Relaxed structures from a DFT study of these cases:
- the (30-31)[1-210] symmetric tilt grain boundary in hcp Ru; pulled along its normal at 0 K with the lateral lattice held, 60-site bicrystal 2.7 Å across at its narrowest with boundaries 12 Å apart
- a perfect crystal of hcp Ru; pulled normal to (30-31) at 0 K with the lateral lattice held and no shear, in its smallest cell

They can include metastable forms, forms that only their symmetry keeps from distorting, and reference structures, such as a clean host or a free molecule. Many lattices were held, and may come from another functional. Learned potentials proposed many of the starting structures, and made any amorphous part.

A periodic cell (60 Ru atoms), relaxed in RPBE with the lattice held, which leaves a tensile stress of 0.2 GPa along z:
60
Lattice="2.7352 0 0 -1.3676 13.1492 0 0 0 23.6494" pbc="T T T"
Ru -0.69 11.356 0.594
Ru 2.045 0.385 0.968
Ru -0.688 7.297 1.717
Ru 2.047 2.965 1.786
Ru 0.678 9.524 1.848
Ru 0.679 5.176 2.476
Ru 0.68 11.869 3.02
Ru 0.679 1.045 3.145
Ru 0.679 7.669 3.891
Ru -0.689 9.934 4.193
Ru 0.679 3.348 4.349
Ru 2.046 5.604 4.795
Ru -0.688 12.316 5.273
Ru 2.046 1.41 5.56
Ru -0.688 8.095 6.129
Ru 0.679 10.356 6.512
Ru 2.048 3.804 6.682
Ru 0.68 6.067 7.148
Ru 0.68 12.718 7.672
Ru 0.679 1.833 7.881
Ru 0.68 8.511 8.451
Ru -0.688 10.762 8.854
Ru 0.681 4.25 9.038
Ru 2.047 6.476 9.471
Ru -0.686 13.115 10.006
Ru 2.047 2.266 10.077
Ru -0.685 8.933 10.775
Ru 0.682 11.116 11.252
Ru 2.049 4.557 11.367
Ru 0.681 6.923 11.694
Ru 2.05 1.784 12.418
Ru -0.684 12.756 12.794
Ru 2.049 5.844 13.541
Ru -0.686 10.177 13.613
Ru 0.683 3.616 13.671
Ru 0.683 7.965 14.301
Ru 0.681 1.273 14.845
Ru 0.682 12.097 14.972
Ru 0.682 5.473 15.715
Ru 2.05 3.208 16.017
Ru 0.682 9.793 16.174
Ru -0.685 7.537 16.62
Ru 2.049 0.825 17.097
Ru -0.685 11.732 17.385
Ru 2.049 5.048 17.954
Ru 0.682 2.786 18.336
Ru -0.687 9.338 18.507
Ru 0.681 7.075 18.973
Ru 0.681 0.424 19.497
Ru 0.681 11.309 19.706
Ru 0.681 4.631 20.276
Ru 2.049 2.38 20.678
Ru 0.679 8.892 20.863
Ru -0.687 6.665 21.296
Ru 2.046 0.027 21.831
Ru -0.687 10.875 21.902
Ru 2.046 4.208 22.6
Ru 0.679 2.025 23.076
Ru -0.689 8.585 23.192
Ru 0.68 6.218 23.52

A periodic cell (60 Ru atoms), relaxed in RPBE with the lattice held, which leaves a tensile stress of 11.5 GPa along z:
60
Lattice="2.7352 0 0 -1.3676 13.1492 0 0 0 24.3589" pbc="T T T"
Ru -0.691 11.342 0.611
Ru 2.044 0.395 1.007
Ru -0.69 7.269 1.756
Ru 2.046 2.971 1.899
Ru 0.676 9.517 1.914
Ru 0.677 5.183 2.632
Ru 0.678 11.865 3.121
Ru 0.678 1.05 3.244
Ru 0.678 7.645 3.992
Ru -0.691 9.917 4.31
Ru 0.678 3.338 4.536
Ru 2.044 5.601 4.984
Ru -0.69 12.306 5.413
Ru 2.044 1.398 5.755
Ru -0.689 8.068 6.285
Ru 0.677 10.341 6.686
Ru 2.047 3.79 6.909
Ru 0.678 6.056 7.384
Ru 0.679 12.707 7.882
Ru 0.678 1.822 8.138
Ru 0.679 8.491 8.662
Ru -0.689 10.751 9.07
Ru 0.68 4.234 9.326
Ru 2.046 6.47 9.753
Ru -0.687 13.08 10.28
Ru 2.046 2.239 10.397
Ru -0.686 8.926 10.999
Ru 0.68 11.113 11.572
Ru 2.047 4.568 11.715
Ru 0.679 6.931 12.031
Ru 2.047 1.801 12.791
Ru -0.687 12.749 13.186
Ru 2.047 5.875 13.935
Ru 0.681 3.627 14.094
Ru -0.689 10.172 14.079
Ru 0.681 7.96 14.812
Ru 0.678 1.278 15.3
Ru 0.679 12.094 15.423
Ru 0.68 5.499 16.172
Ru 2.047 3.227 16.489
Ru 0.679 9.805 16.715
Ru -0.687 7.542 17.163
Ru 2.045 0.837 17.592
Ru -0.688 11.744 17.934
Ru 2.046 5.076 18.464
Ru 0.679 2.801 18.866
Ru -0.691 9.353 19.089
Ru 0.679 7.087 19.563
Ru 0.677 0.436 20.061
Ru 0.679 11.321 20.317
Ru 0.677 4.652 20.84
Ru 2.046 2.392 21.249
Ru 0.677 8.909 21.506
Ru -0.689 6.673 21.933
Ru 2.044 0.063 22.46
Ru -0.689 10.904 22.576
Ru 2.043 4.218 23.179
Ru 0.677 2.03 23.752
Ru -0.69 8.575 23.894
Ru 0.679 6.212 24.21

A periodic cell (60 Ru atoms), relaxed in RPBE with the lattice held, which leaves a tensile stress of 18.6 GPa along z:
60
Lattice="2.7352 0 0 -1.3676 13.1492 0 0 0 25.0684" pbc="T T T"
Ru -0.689 11.335 0.653
Ru 2.045 0.44 1.041
Ru -0.688 7.198 1.776
Ru 0.677 9.466 1.964
Ru 2.048 2.933 2.225
Ru 0.679 5.179 2.827
Ru 0.68 11.826 3.193
Ru 0.679 0.967 3.427
Ru 0.68 7.612 4.09
Ru -0.689 9.874 4.411
Ru 0.68 3.304 4.713
Ru 2.047 5.578 5.169
Ru -0.687 12.271 5.547
Ru 2.047 1.365 5.956
Ru -0.686 8.018 6.427
Ru 0.68 10.306 6.836
Ru 2.051 3.762 7.155
Ru 0.683 6.029 7.608
Ru 0.682 12.685 8.056
Ru 0.681 1.799 8.396
Ru 0.683 8.457 8.848
Ru -0.686 10.723 9.23
Ru 0.684 4.196 9.61
Ru 2.049 6.444 10.007
Ru -0.683 13.038 10.503
Ru 2.051 2.194 10.724
Ru -0.682 8.921 11.175
Ru 0.684 11.144 11.832
Ru 2.051 4.574 12.061
Ru 0.682 6.936 12.321
Ru 2.052 1.807 13.188
Ru -0.682 12.7 13.575
Ru 2.051 5.945 14.309
Ru 0.686 3.676 14.498
Ru -0.685 10.21 14.764
Ru 0.684 7.962 15.362
Ru 0.683 1.317 15.726
Ru 0.683 12.176 15.964
Ru 0.683 5.53 16.624
Ru 2.051 3.269 16.946
Ru 0.683 9.838 17.248
Ru -0.684 7.564 17.703
Ru 2.05 0.872 18.082
Ru -0.684 11.777 18.491
Ru 2.049 5.125 18.961
Ru 0.683 2.836 19.371
Ru -0.688 9.38 19.69
Ru 0.681 7.113 20.144
Ru 0.68 0.457 20.59
Ru 0.682 11.343 20.932
Ru 0.68 4.685 21.383
Ru 2.048 2.419 21.765
Ru 0.68 8.946 22.145
Ru -0.686 6.698 22.542
Ru 2.046 0.104 23.038
Ru -0.687 10.949 23.259
Ru 2.045 4.221 23.71
Ru 0.679 1.999 24.367
Ru -0.688 8.567 24.595
Ru 0.681 6.205 24.856

A periodic cell (60 Ru atoms), relaxed in RPBE with the lattice held, which leaves a tensile stress of 21.9 GPa along z:
60
Lattice="2.7352 0 0 -1.3676 13.1492 0 0 0 25.7779" pbc="T T T"
Ru -0.691 11.369 0.735
Ru 2.042 0.608 1.136
Ru -0.689 7.132 1.792
Ru 0.677 9.429 2.008
Ru 2.047 2.912 2.618
Ru 0.678 5.188 3.027
Ru 0.679 11.821 3.24
Ru 0.678 0.903 3.691
Ru 0.679 7.613 4.189
Ru -0.689 9.863 4.493
Ru 0.68 3.314 4.94
Ru 2.046 5.596 5.361
Ru -0.687 12.244 5.71
Ru 2.046 1.348 6.174
Ru -0.686 7.994 6.571
Ru 0.68 10.279 6.985
Ru 2.051 3.771 7.412
Ru 0.682 6.027 7.835
Ru 0.682 12.68 8.204
Ru 0.681 1.806 8.624
Ru 0.683 8.431 9.04
Ru -0.686 10.691 9.342
Ru 0.684 4.167 9.901
Ru 2.049 6.435 10.268
Ru -0.683 13.035 10.611
Ru 2.052 2.153 11.054
Ru -0.683 8.964 11.364
Ru 0.682 11.279 12.038
Ru 2.051 4.572 12.413
Ru 0.682 6.941 12.591
Ru 2.048 1.778 13.626
Ru -0.684 12.537 14.027
Ru 2.048 6.016 14.681
Ru 0.682 3.718 14.898
Ru -0.689 10.234 15.509
Ru 0.681 7.959 15.917
Ru 0.679 1.325 16.129
Ru 0.68 12.245 16.581
Ru 0.68 5.533 17.079
Ru 2.048 3.283 17.383
Ru 0.679 9.832 17.83
Ru -0.687 7.551 18.251
Ru 2.045 0.904 18.601
Ru -0.688 11.799 19.064
Ru 2.045 5.152 19.461
Ru 0.678 2.867 19.876
Ru -0.693 9.375 20.301
Ru 0.678 7.12 20.724
Ru 0.676 0.466 21.095
Ru 0.677 11.34 21.514
Ru 0.676 4.716 21.93
Ru 2.045 2.456 22.233
Ru 0.675 8.979 22.789
Ru -0.69 6.712 23.157
Ru 2.042 0.111 23.502
Ru -0.693 10.992 23.943
Ru 2.041 4.184 24.254
Ru 0.675 1.868 24.928
Ru -0.692 8.574 25.302
Ru 0.677 6.205 25.48

A periodic cell (60 Ru atoms), relaxed in RPBE with the lattice held, which leaves a tensile stress of 25.0 GPa along z:
60
Lattice="2.7352 0 0 -1.3676 13.1492 0 0 0 26.4874" pbc="T T T"
Ru -0.691 11.247 0.892
Ru 2.043 0.827 1.178
Ru -0.692 7.006 1.818
Ru 0.675 9.317 2.1
Ru 2.044 2.819 2.825
Ru 0.674 5.138 3.207
Ru 0.677 11.789 3.229
Ru 0.676 0.832 3.915
Ru 0.676 7.589 4.313
Ru -0.692 9.843 4.583
Ru 0.676 3.272 5.153
Ru 2.043 5.558 5.53
Ru -0.691 12.175 5.931
Ru 2.043 1.288 6.368
Ru -0.691 7.946 6.715
Ru 0.677 10.217 7.174
Ru 2.047 3.728 7.626
Ru 0.676 5.985 8.026
Ru 0.678 12.625 8.385
Ru 0.678 1.759 8.848
Ru 0.679 8.357 9.25
Ru -0.69 10.628 9.515
Ru 0.679 4.109 10.129
Ru 2.045 6.378 10.502
Ru -0.688 12.99 10.798
Ru 2.047 2.119 11.32
Ru -0.688 8.921 11.577
Ru 0.677 11.296 12.293
Ru 2.048 4.491 12.786
Ru 0.679 6.869 12.847
Ru 2.046 1.906 14.136
Ru -0.687 12.314 14.416
Ru 2.047 6.147 15.062
Ru 0.68 3.835 15.342
Ru -0.689 10.335 16.068
Ru 0.678 1.362 16.471
Ru 0.68 8.014 16.452
Ru 0.679 12.319 17.163
Ru 0.679 5.561 17.557
Ru 2.047 3.307 17.827
Ru 0.679 9.879 18.399
Ru -0.688 7.593 18.774
Ru 2.046 0.977 19.178
Ru -0.688 11.863 19.611
Ru 2.046 5.205 19.96
Ru 0.678 2.933 20.42
Ru -0.692 9.423 20.87
Ru 0.678 7.166 21.271
Ru 0.677 0.525 21.63
Ru 0.677 11.391 22.095
Ru 0.676 4.793 22.495
Ru 2.045 2.522 22.759
Ru 0.677 9.041 23.376
Ru -0.69 6.771 23.748
Ru 2.044 0.162 24.045
Ru -0.691 11.031 24.564
Ru 2.044 4.227 24.822
Ru 0.678 1.851 25.542
Ru -0.693 8.657 26.029
Ru 0.677 6.28 26.092

A periodic cell (60 Ru atoms), relaxed in RPBE with the lattice held, which leaves a tensile stress of 26.4 GPa along z:
60
Lattice="2.7352 0 0 -1.3676 13.1492 0 0 0 26.8421" pbc="T T T"
Ru -0.691 11.222 0.959
Ru 2.044 0.896 1.172
Ru -0.691 6.959 1.842
Ru 0.676 9.279 2.142
Ru 2.044 2.778 2.902
Ru 0.675 5.114 3.29
Ru 0.677 11.764 3.276
Ru 0.675 0.801 4.018
Ru 0.676 7.574 4.387
Ru -0.692 9.83 4.644
Ru 0.675 3.246 5.247
Ru 2.043 5.534 5.615
Ru -0.692 12.139 6.045
Ru 2.041 1.257 6.461
Ru -0.692 7.923 6.795
Ru 0.676 10.186 7.284
Ru 2.046 3.705 7.73
Ru 0.676 5.967 8.115
Ru 0.677 12.597 8.493
Ru 0.677 1.73 8.965
Ru 0.678 8.319 9.372
Ru -0.691 10.596 9.624
Ru 0.678 4.09 10.221
Ru 2.046 6.346 10.633
Ru -0.69 12.964 10.914
Ru 2.044 2.115 11.431
Ru -0.69 8.886 11.696
Ru 0.676 11.282 12.429
Ru 2.048 4.438 12.986
Ru 0.679 6.82 12.994
Ru 2.047 1.928 14.381
Ru -0.689 12.253 14.591
Ru 2.046 6.191 15.264
Ru 0.68 3.871 15.564
Ru -0.688 10.373 16.324
Ru 0.679 1.386 16.698
Ru 0.681 8.037 16.713
Ru 0.681 12.349 17.441
Ru 0.68 5.576 17.809
Ru 2.048 3.32 18.067
Ru 0.681 9.905 18.67
Ru -0.687 7.616 19.038
Ru 2.049 1.011 19.467
Ru -0.685 11.893 19.884
Ru 2.048 5.228 20.218
Ru 0.682 2.964 20.706
Ru -0.689 9.446 21.153
Ru 0.681 7.184 21.539
Ru 0.68 0.553 21.915
Ru 0.68 11.42 22.387
Ru 0.679 4.831 22.792
Ru 2.048 2.554 23.046
Ru 0.68 9.061 23.645
Ru -0.688 6.804 24.054
Ru 2.047 0.186 24.336
Ru -0.688 11.036 24.854
Ru 2.047 4.264 25.117
Ru 0.681 1.868 25.852
Ru 0.678 6.329 26.415
Ru -0.691 8.708 26.404

A periodic cell (60 Ru atoms), relaxed in RPBE with the lattice held, which leaves a tensile stress of 26.8 GPa along z:
60
Lattice="2.7352 0 0 -1.3676 13.1492 0 0 0 27.0195" pbc="T T T"
Ru -0.691 11.246 1.037
Ru 2.041 0.93 1.136
Ru -0.69 6.946 1.866
Ru 0.676 9.271 2.175
Ru 2.045 2.747 2.931
Ru 0.677 5.094 3.331
Ru 0.677 11.745 3.354
Ru 0.676 0.79 4.085
Ru 0.678 7.56 4.424
Ru -0.691 9.812 4.702
Ru 0.676 3.231 5.293
Ru 2.045 5.517 5.658
Ru -0.69 12.116 6.106
Ru 2.043 1.24 6.507
Ru -0.69 7.907 6.839
Ru 0.678 10.166 7.344
Ru 2.048 3.69 7.78
Ru 0.678 5.956 8.157
Ru 0.68 12.578 8.553
Ru 0.679 1.71 9.025
Ru 0.68 8.296 9.436
Ru -0.688 10.577 9.688
Ru 0.679 4.083 10.251
Ru 2.046 6.325 10.7
Ru -0.688 12.95 10.971
Ru 2.046 2.115 11.471
Ru -0.688 8.856 11.759
Ru 0.678 11.267 12.492
Ru 2.046 4.399 13.112
Ru 0.678 6.784 13.069
Ru 2.044 1.916 14.533
Ru -0.688 12.231 14.65
Ru 2.043 6.209 15.37
Ru 0.677 3.886 15.68
Ru -0.692 10.407 16.438
Ru 0.675 1.41 16.849
Ru 0.677 8.062 16.835
Ru 0.677 12.368 17.587
Ru 0.676 5.596 17.928
Ru 2.044 3.342 18.2
Ru 0.677 9.926 18.796
Ru -0.691 7.639 19.162
Ru 2.043 1.042 19.61
Ru -0.689 11.918 20.011
Ru 2.044 5.249 20.34
Ru 0.676 2.991 20.849
Ru -0.694 9.466 21.286
Ru 0.676 7.198 21.657
Ru 0.675 0.581 22.057
Ru 0.675 11.449 22.53
Ru 0.675 4.864 22.943
Ru 2.043 2.582 23.192
Ru 0.675 9.073 23.746
Ru -0.692 6.834 24.208
Ru 2.042 0.209 24.476
Ru -0.692 11.039 24.971
Ru 2.042 4.304 25.264
Ru 0.676 1.892 25.998
Ru 0.676 6.379 26.578
Ru -0.693 8.766 26.64

A periodic cell (2 Ru atoms), relaxed in r2SCAN with the lattice held, which leaves a tensile stress of 0.2 GPa along z:
2
Lattice="1.3541 0.4225 2.307 -1.3541 0.4225 2.307 0 -4.1989 0.769" pbc="T T T"
Ru 0 -2.868 2.113
Ru 0 -0.486 3.27

A periodic cell (2 Ru atoms), relaxed in r2SCAN with the lattice held, which leaves a tensile stress of 16.4 GPa along z:
2
Lattice="1.3541 0.4225 2.3762 -1.3541 0.4225 2.3762 0 -4.1989 0.7921" pbc="T T T"
Ru 0 -2.867 2.181
Ru 0 -0.487 3.364

A periodic cell (2 Ru atoms), relaxed in r2SCAN with the lattice held, which leaves a tensile stress of 28.6 GPa along z:
2
Lattice="1.3541 0.4225 2.4454 -1.3541 0.4225 2.4454 0 -4.1989 0.8151" pbc="T T T"
Ru 0 -2.866 2.246
Ru 0 -0.488 3.46

A periodic cell (2 Ru atoms), relaxed in r2SCAN with the lattice held, which leaves a tensile stress of 37.4 GPa along z:
2
Lattice="1.3541 0.4225 2.5146 -1.3541 0.4225 2.5146 0 -4.1989 0.8382" pbc="T T T"
Ru 0 -2.864 2.311
Ru 0 -0.49 3.556

A periodic cell (2 Ru atoms), relaxed in r2SCAN with the lattice held, which leaves a tensile stress of 43.6 GPa along z:
2
Lattice="1.3541 0.4225 2.5838 -1.3541 0.4225 2.5838 0 -4.1989 0.8613" pbc="T T T"
Ru 0 -2.861 2.373
Ru 0 -0.493 3.656

A periodic cell (2 Ru atoms), relaxed in r2SCAN with the lattice held, which leaves a tensile stress of 47.5 GPa along z:
2
Lattice="1.3541 0.4225 2.653 -1.3541 0.4225 2.653 0 -4.1989 0.8843" pbc="T T T"
Ru 0 -2.859 2.431
Ru 0 -0.495 3.76

A periodic cell (2 Ru atoms), relaxed in r2SCAN with the lattice held, which leaves a tensile stress of 49.3 GPa along z:
2
Lattice="1.3541 0.4225 2.7222 -1.3541 0.4225 2.7222 0 -4.1989 0.9074" pbc="T T T"
Ru 0 -2.856 2.485
Ru 0 -0.498 3.867

A periodic cell (2 Ru atoms), relaxed in r2SCAN with the lattice held, which leaves a tensile stress of 49.2 GPa along z:
2
Lattice="1.3541 0.4225 2.7914 -1.3541 0.4225 2.7914 0 -4.1989 0.9305" pbc="T T T"
Ru 0 -2.852 2.535
Ru 0 -0.502 3.979

A periodic cell (2 Ru atoms), relaxed in r2SCAN with the lattice held, which leaves a tensile stress of 47.6 GPa along z:
2
Lattice="1.3541 0.4225 2.8606 -1.3541 0.4225 2.8606 0 -4.1989 0.9535" pbc="T T T"
Ru 0 -2.846 2.579
Ru 0 -0.508 4.096

A periodic cell (2 Ru atoms), relaxed in r2SCAN with the lattice held, which leaves a tensile stress of 45.1 GPa along z:
2
Lattice="1.3541 0.4225 2.9298 -1.3541 0.4225 2.9298 0 -4.1989 0.9766" pbc="T T T"
Ru 0 -2.838 2.622
Ru 0 -0.516 4.214

A periodic cell (2 Ru atoms), relaxed in r2SCAN with the lattice held, which leaves a tensile stress of 49.5 GPa along z:
2
Lattice="1.3541 0.4225 2.7568 -1.3541 0.4225 2.7568 0 -4.1989 0.9189" pbc="T T T"
Ru 0 -2.854 2.51
Ru 0 -0.5 3.922

A periodic cell (2 Ru atoms), relaxed in r2SCAN with the lattice held, which leaves a tensile stress of 49.4 GPa along z:
2
Lattice="1.3541 0.4225 2.7741 -1.3541 0.4225 2.7741 0 -4.1989 0.9247" pbc="T T T"
Ru 0 -2.853 2.523
Ru 0 -0.501 3.95

A periodic cell (2 Ru atoms), relaxed in PBEsol with the lattice held, which leaves a tensile stress of 0.3 GPa along z:
2
Lattice="1.3462 0.4201 2.2936 -1.3462 0.4201 2.2936 0 -4.1746 0.7645" pbc="T T T"
Ru 0 -2.851 2.101
Ru 0 -0.483 3.251

A periodic cell (2 Ru atoms), relaxed in PBEsol with the lattice held, which leaves a tensile stress of 17.1 GPa along z:
2
Lattice="1.3462 0.4201 2.3624 -1.3462 0.4201 2.3624 0 -4.1746 0.7875" pbc="T T T"
Ru 0 -2.85 2.168
Ru 0 -0.484 3.344

A periodic cell (2 Ru atoms), relaxed in PBEsol with the lattice held, which leaves a tensile stress of 29.8 GPa along z:
2
Lattice="1.3462 0.4201 2.4312 -1.3462 0.4201 2.4312 0 -4.1746 0.8104" pbc="T T T"
Ru 0 -2.849 2.234
Ru 0 -0.485 3.439

A periodic cell (2 Ru atoms), relaxed in PBEsol with the lattice held, which leaves a tensile stress of 39.0 GPa along z:
2
Lattice="1.3462 0.4201 2.5 -1.3462 0.4201 2.5 0 -4.1746 0.8333" pbc="T T T"
Ru 0 -2.847 2.299
Ru 0 -0.487 3.535

A periodic cell (2 Ru atoms), relaxed in PBEsol with the lattice held, which leaves a tensile stress of 45.5 GPa along z:
2
Lattice="1.3462 0.4201 2.5688 -1.3462 0.4201 2.5688 0 -4.1746 0.8563" pbc="T T T"
Ru 0 -2.844 2.361
Ru 0 -0.49 3.633

A periodic cell (2 Ru atoms), relaxed in PBEsol with the lattice held, which leaves a tensile stress of 49.7 GPa along z:
2
Lattice="1.3462 0.4201 2.6376 -1.3462 0.4201 2.6376 0 -4.1746 0.8792" pbc="T T T"
Ru 0 -2.842 2.42
Ru 0 -0.492 3.735

A periodic cell (2 Ru atoms), relaxed in PBEsol with the lattice held, which leaves a tensile stress of 51.8 GPa along z:
2
Lattice="1.3462 0.4201 2.7065 -1.3462 0.4201 2.7065 0 -4.1746 0.9022" pbc="T T T"
Ru 0 -2.839 2.475
Ru 0 -0.495 3.84

A periodic cell (2 Ru atoms), relaxed in PBEsol with the lattice held, which leaves a tensile stress of 52.0 GPa along z:
2
Lattice="1.3462 0.4201 2.7753 -1.3462 0.4201 2.7753 0 -4.1746 0.9251" pbc="T T T"
Ru 0 -2.835 2.527
Ru 0 -0.5 3.949

A periodic cell (2 Ru atoms), relaxed in PBEsol with the lattice held, which leaves a tensile stress of 50.8 GPa along z:
2
Lattice="1.3462 0.4201 2.8441 -1.3462 0.4201 2.8441 0 -4.1746 0.948" pbc="T T T"
Ru 0 -2.83 2.574
Ru 0 -0.505 4.062

A periodic cell (2 Ru atoms), relaxed in PBEsol with the lattice held, which leaves a tensile stress of 48.4 GPa along z:
2
Lattice="1.3462 0.4201 2.9129 -1.3462 0.4201 2.9129 0 -4.1746 0.971" pbc="T T T"
Ru 0 -2.822 2.618
Ru 0 -0.512 4.179

A periodic cell (2 Ru atoms), relaxed in PBEsol with the lattice held, which leaves a tensile stress of 45.4 GPa along z:
2
Lattice="1.3462 0.4201 2.9817 -1.3462 0.4201 2.9817 0 -4.1746 0.9939" pbc="T T T"
Ru 0 -2.811 2.662
Ru 0 -0.523 4.295

A periodic cell (2 Ru atoms), relaxed in PBEsol with the lattice held, which leaves a tensile stress of 51.5 GPa along z:
2
Lattice="1.3462 0.4201 2.8097 -1.3462 0.4201 2.8097 0 -4.1746 0.9366" pbc="T T T"
Ru 0 -2.833 2.551
Ru 0 -0.502 4.005

A periodic cell (2 Ru atoms), relaxed in PBEsol with the lattice held, which leaves a tensile stress of 51.8 GPa along z:
2
Lattice="1.3462 0.4201 2.7925 -1.3462 0.4201 2.7925 0 -4.1746 0.9308" pbc="T T T"
Ru 0 -2.834 2.539
Ru 0 -0.5 3.977

A periodic cell (2 Ru atoms), relaxed in RPBE with the lattice held, which leaves a tensile stress of 0.2 GPa along z:
2
Lattice="1.3676 0.4267 2.33 -1.3676 0.4267 2.33 0 -4.2408 0.7767" pbc="T T T"
Ru 0 -2.896 2.134
Ru 0 -0.491 3.302

A periodic cell (2 Ru atoms), relaxed in RPBE with the lattice held, which leaves a tensile stress of 14.5 GPa along z:
2
Lattice="1.3676 0.4267 2.3999 -1.3676 0.4267 2.3999 0 -4.2408 0.8" pbc="T T T"
Ru 0 -2.895 2.202
Ru 0 -0.492 3.398

A periodic cell (2 Ru atoms), relaxed in RPBE with the lattice held, which leaves a tensile stress of 25.3 GPa along z:
2
Lattice="1.3676 0.4267 2.4698 -1.3676 0.4267 2.4698 0 -4.2408 0.8233" pbc="T T T"
Ru 0 -2.895 2.268
Ru 0 -0.493 3.494

A periodic cell (2 Ru atoms), relaxed in RPBE with the lattice held, which leaves a tensile stress of 33.1 GPa along z:
2
Lattice="1.3676 0.4267 2.5397 -1.3676 0.4267 2.5397 0 -4.2408 0.8466" pbc="T T T"
Ru 0 -2.892 2.334
Ru 0 -0.495 3.592

A periodic cell (2 Ru atoms), relaxed in RPBE with the lattice held, which leaves a tensile stress of 38.4 GPa along z:
2
Lattice="1.3676 0.4267 2.6096 -1.3676 0.4267 2.6096 0 -4.2408 0.8699" pbc="T T T"
Ru 0 -2.89 2.395
Ru 0 -0.498 3.694

A periodic cell (2 Ru atoms), relaxed in RPBE with the lattice held, which leaves a tensile stress of 41.8 GPa along z:
2
Lattice="1.3676 0.4267 2.6795 -1.3676 0.4267 2.6795 0 -4.2408 0.8932" pbc="T T T"
Ru 0 -2.887 2.454
Ru 0 -0.5 3.798

A periodic cell (2 Ru atoms), relaxed in RPBE with the lattice held, which leaves a tensile stress of 43.3 GPa along z:
2
Lattice="1.3676 0.4267 2.7494 -1.3676 0.4267 2.7494 0 -4.2408 0.9165" pbc="T T T"
Ru 0 -2.884 2.509
Ru 0 -0.503 3.906

A periodic cell (2 Ru atoms), relaxed in RPBE with the lattice held, which leaves a tensile stress of 43.2 GPa along z:
2
Lattice="1.3676 0.4267 2.8193 -1.3676 0.4267 2.8193 0 -4.2408 0.9398" pbc="T T T"
Ru 0 -2.88 2.56
Ru 0 -0.508 4.018

A periodic cell (2 Ru atoms), relaxed in RPBE with the lattice held, which leaves a tensile stress of 41.9 GPa along z:
2
Lattice="1.3676 0.4267 2.8892 -1.3676 0.4267 2.8892 0 -4.2408 0.9631" pbc="T T T"
Ru 0 -2.874 2.607
Ru 0 -0.513 4.135

A periodic cell (2 Ru atoms), relaxed in RPBE with the lattice held, which leaves a tensile stress of 39.7 GPa along z:
2
Lattice="1.3676 0.4267 2.9591 -1.3676 0.4267 2.9591 0 -4.2408 0.9864" pbc="T T T"
Ru 0 -2.866 2.651
Ru 0 -0.522 4.253

A periodic cell (2 Ru atoms), relaxed in RPBE with the lattice held, which leaves a tensile stress of 43.5 GPa along z:
2
Lattice="1.3676 0.4267 2.7843 -1.3676 0.4267 2.7843 0 -4.2408 0.9281" pbc="T T T"
Ru 0 -2.882 2.535
Ru 0 -0.505 3.962

A periodic cell (2 Ru atoms), relaxed in RPBE with the lattice held, which leaves a tensile stress of 43.4 GPa along z:
2
Lattice="1.3676 0.4267 2.8018 -1.3676 0.4267 2.8018 0 -4.2408 0.9339" pbc="T T T"
Ru 0 -2.881 2.548
Ru 0 -0.506 3.99
